Computed values

At the r2SCAN+rVV10 level, Cs5Pb2S4 in C2/m shows a luminous transmittance T_lum for a 10 nm thin film of 80 %, a width of the energy range where the principal components of Re ε differ in sign of 0.66 eV and a mean interband ε″ (800–2500 nm) of 0.42.

At the r2SCAN level, Ag4Ca2Sr in Immm, no. 71 shows a luminous transmittance T_lum for a 10 nm thin film of 42 %, a width of the energy range where the principal components of Re ε differ in sign of 0.00 eV and a mean interband ε″ (800–2500 nm) of 29.

At the r2SCAN+rVV10 level, As in P-3m1 shows a luminous transmittance T_lum for a 10 nm thin film of 48 %, a width of the energy range where the principal components of Re ε differ in sign of 0.02 eV and a mean interband ε″ (800–2500 nm) of 0.13.

According to r2SCAN, AlAuSr in P-6m2, no. 187 has a luminous transmittance T_lum for a 10 nm thin film of 48 %, a width of the energy range where the principal components of Re ε differ in sign of 0.00 eV and a mean interband ε″ (800–2500 nm) of 23.

According to r2SCAN+rVV10, rock salt SbSn in Fm-3m, no. 225 has a luminous transmittance T_lum for a 10 nm thin film of 13 % and a mean interband ε″ (800–2500 nm) of 46.

At the r2SCAN level, BaGaMgPd in R3m, no. 160 shows a luminous transmittance T_lum for a 10 nm thin film of 58 %, a width of the energy range where the principal components of Re ε differ in sign of 0.00 eV and a mean interband ε″ (800–2500 nm) of 27.